DFT results

amorphous In-Ga mixed oxide with a molar In-to-Ga ratio of 1:5, Ga atom (bonded to 4 O at 1.81 to 1.87 Å) (the lower in coupling of 2 such), defect-free, melt-quenched sample 6 by HSE06 on r2SCAN geometries (remark: such values missed their lab check; a learned potential made the glass) => ⁷¹Ga quadrupole coupling C_Q (eQV_zz/h) -16.2 MHz
amorphous In-Ga mixed oxide with a molar In-to-Ga ratio of 1:2, Ga atom (bonded to 5 O; 3.69 Å from the defect) at an O vacancy (charge 0; the missing O was bonded to 2 In and 1 Ga; nearest metals Ga at 1.6 Å, In at 1.7 Å, In at 2.7 Å, In at 2.9 Å and Ga at 3.4 Å) by HSE06 on r2SCAN geometries (remark: such values missed their lab check; a learned potential made the glass; the sign means little, as η is near 1) => ⁷¹Ga quadrupole coupling C_Q (eQV_zz/h) 23.8 MHz
amorphous Ga-Zn oxide (Ga:Zn = 5:1), Ga atom (bonded to 5 O; to 6 O without the defect; 3.48 Å from the defect) at an O vacancy (charge +2; the missing O was bonded to 3 Ga; nearest metals Ga at 2.0 Å, Ga at 2.1 Å, Ga at 2.7 Å, Ga at 2.7 Å and Zn at 3.2 Å) by HSE06 on r2SCAN geometries (remark: such values missed their lab check; a learned potential made the glass; the sign means little, as η is near 1) => ⁷¹Ga quadrupole coupling C_Q (eQV_zz/h) 18.5 MHz
amorphous Ga2O3, Ga atom (bonded to 4 O; 3.96 Å from the defect) at an O vacancy holding two H (charge 0; as two H on metals; the missing O was bonded to 3 Ga; nearest metals Ga at 1.8 Å, Ga at 1.9 Å, Ga at 2.0 Å, Ga at 2.8 Å and Ga at 3.2 Å) by LAK on r2SCAN geometries (remark: such values missed their lab check; a learned potential made the glass; the sign means little, as η is near 1) => ⁷¹Ga quadrupole coupling C_Q (eQV_zz/h) -8.7 MHz